{"compound": "Mg₄SnSiO₈", "space_group": "#12", "method": "DFT-PBEsol", "remark": "doubtful", "hole mass (harmonic mean over directions) [m_e]": 3.464}
{"compound": "InGaAl₂N₄", "space_group": "#156", "system": "-0.5% uniaxial strain along [1-100]", "method": "DFT-PBEsol", "hole mass (harmonic mean over directions) [m_e]": 0.678, "energy relative to the unstrained cell [meV/atom]": 0.252, "uniaxial stress, positive in tension [GPa]": -1.253}
{"compound": "GeSnS₂Se₂", "space_group": "#156", "method": "optB88-vdW", "remark": "doubtful: the gap is so narrow that the bands may be inverted", "hole mass (harmonic mean over directions) [m_e]": 0.461}
{"compound": "Li4AlTaO6", "space_group": "Amm2", "system": "-3% biaxial strain in the (100) plane", "method": "DFT-PBEsol", "hole mass (harmonic mean over directions) [m_e]": 1.843, "energy relative to the unstrained cell [meV/atom]": 9.192, "mean in-plane stress, positive in tension [GPa]": -4.500}
{"compound": "PbZnS₂", "space_group": "#156", "method": "rev-vdW-DF2", "hole mass (harmonic mean over directions) [m_e]": 0.578}
{"compound": "Hf₂TiS₅Se", "system": "atomically thin sheet, on the lattice of Hf2ZrS5Se", "method": "DFT-PBEsol", "hole mass (harmonic mean over directions) [m_e]": 0.218}
{"compound": "Tl₂CdSnTe₄", "space_group": "#121", "method": "DFT (LDA)", "hole mass (harmonic mean over directions) [m_e]": 0.435}
{"compound": "Li₆TaNbO₁₆", "space_group": "#5", "method": "DFT (LDA)", "hole mass (harmonic mean over directions) [m_e]": 8.751}
{"compound": "Cs₂Pb₂ClBr₅", "space_group": "#42", "system": "-2.4% biaxial strain in the (010) plane", "method": "DFT-PBEsol", "hole mass (harmonic mean over directions) [m_e]": 0.231, "energy relative to the unstrained cell [meV/atom]": 5.723, "mean in-plane stress, positive in tension [GPa]": -1.050}
{"compound": "MoW₃Te₈", "space_group": "#44", "system": "-2.25% uniaxial strain along [001], other dimensions held", "method": "rev-vdW-DF2", "hole mass (harmonic mean over directions) [m_e]": 0.541, "energy relative to the unstrained cell [meV/atom]": 5.701, "uniaxial stress, positive in tension [GPa]": -3.214}
{"compound": "Ag2TaNbO6", "space_group": "R3", "system": "at 6 GPa", "method": "DFT-PBE", "hole mass (harmonic mean over directions) [m_e]": 1.735}
{"compound": "Sn₃CdO₄", "space_group": "#12", "system": "on the lattice of Sn3GeO4", "method": "rev-vdW-DF2", "hole mass (harmonic mean over directions) [m_e]": 1.154}
{"compound": "Sc3InN4", "space_group": "R-3m", "system": "+1.6% uniaxial strain along [0001]", "method": "DFT-PBEsol", "hole mass (harmonic mean over directions) [m_e]": 0.393, "energy relative to the unstrained cell [meV/atom]": 3.169, "uniaxial stress, positive in tension [GPa]": 5.742}
{"compound": "Al2TeSe", "space_group": "R3m", "method": "rev-vdW-DF2", "hole mass (harmonic mean over directions) [m_e]": 0.315, "shear modulus (Hill average) [GPa]": 17.14, "Young's modulus (Hill average) [GPa]": 42.97, "elastic constant C11 [GPa]": 82.29, "elastic constant C12 [GPa]": 20.62}
{"compound": "Ga3AlO6", "space_group": "R3", "system": "-1.5% biaxial strain in the (0001) plane", "method": "DFT (LDA)", "hole mass (harmonic mean over directions) [m_e]": 1.369}
{"compound": "MoW3S6Se2", "space_group": "Cm", "system": "+1.6% uniaxial strain along [001]", "method": "GFN1-xTB (tight binding)", "hole mass (harmonic mean over directions) [m_e]": 1.199}
{"compound": "SrSnTi₂O₆", "space_group": "#121", "method": "PBE+U", "remark": "doubtful", "hole mass (harmonic mean over directions) [m_e]": 0.811}
{"compound": "SnCdSSe", "space_group": "#25", "method": "revPBE", "hole mass (harmonic mean over directions) [m_e]": 0.744}
{"compound": "Al₂SeS", "space_group": "#187", "method": "PBE+D3(BJ)", "hole mass (harmonic mean over directions) [m_e]": 0.516}
{"compound": "KLaSn₂O₆", "space_group": "#121", "system": "-2.25% biaxial strain in the (001) plane", "method": "PBEsol+D3", "hole mass (harmonic mean over directions) [m_e]": 1.301, "energy relative to the unstrained cell [meV/atom]": 11.66, "mean in-plane stress, positive in tension [GPa]": -6.449}
{"compound": "GaScAl₂O₆", "space_group": "#51", "system": "Pmma order with 67% unlike pairs", "method": "DFT-r2SCAN", "remark": "doubtful", "hole mass (harmonic mean over directions) [m_e]": 1.477}
{"compound": "Cd2SSe", "space_group": "Pm", "system": "-1.5% uniaxial strain along [100], other dimensions held", "method": "DFT-PBE", "hole mass (harmonic mean over directions) [m_e]": 0.274}
{"compound": "PbGa₂ZrO₆", "space_group": "#155", "method": "DFT-PBEsol", "hole mass (harmonic mean over directions) [m_e]": 1.431}
{"compound": "cubic RbPbI₃", "method": "DFT-PBEsol", "hole mass (harmonic mean over directions) [m_e]": 0.114, "shear modulus (Hill average) [GPa]": 6.93, "Young's modulus (Hill average) [GPa]": 18.34, "elastic constant C11 [GPa]": 43.46, "elastic constant C12 [GPa]": 4.19}